r²SCAN run on Yb-Ni-Zn compound YbNi2Zn3 (space group P6/mmm) finished: worst-axis resistivity scaling figure of merit ρ_0 × λ = 15.8 ×10⁻¹⁶ Ω m²
r2SCAN+rVV10 run on Y6Ge2SiTe3 (space group C2/m) finished: closest Y–Si contact distance = 2.88 Å, closest Y–Ge contact distance = 2.89 Å, closest Y–Te contact distance = 3.15 Å